r2SCAN run on VCr5 (space group Cmmm) finished: electronic density of states near the Fermi level (within about 0.4 eV) = 0.562 states/eV per atom
PET-OMAD-S (machine-learned potential) run on Au7Pd2 (space group P-31m) finished: formation enthalpy = -0.1 eV per atom
r2SCAN run on Ba3Na3AsSb2, (10-10)-oriented slab, ≈7-Å-thick layer with the outermost Ba substituted by Ca, indices in the ordered crystal's lattice basis finished: calculated smallest direct gap = 0.529 eV
PBEsol run on (11-20) Ca2RaAs2 surface (space group P-3m1), 9.7-Å-thick slab finished: electron affinity = 2.6 eV
MS1 run on ordered LiAl0.5Ga0.5Te0.5Se1.5 (space group P1) (remark: doubtful: it includes the strain energy of another functional's geometry) finished: formation enthalpy = -1.0 eV per atom
PBEsol run on VRh2Ga (space group I4/mmm) finished: electronic density of states near the Fermi level (within about 0.4 eV) = 0.878 states/eV per atom, spin polarization ratio near the Fermi energy = 17.60 %, highest spin magnetic moment among all atomic sites = 0.230 μB
PET-OMAD-S (machine-learned potential) run on AuZrGe2 (space group P4/nmm) (remark: without LO-TO splitting) finished: highest Γ-point phonon frequency = 218 cm⁻¹
r2SCAN run on Sc4Cu2ZnAl (space group R-3m), (11-20) surface, 7.0 Å film finished: electronic density of states near the Fermi level (within about 0.2 eV) = 0.863 states/eV per atom